Calculated properties

crystal  space group  theory  calculated band gap E$_g$ [eV]
LiMg$_2$ScS$_4$ (lithium magnesium scandium sulfide)  P2/m  DFT (r2SCAN)  1.7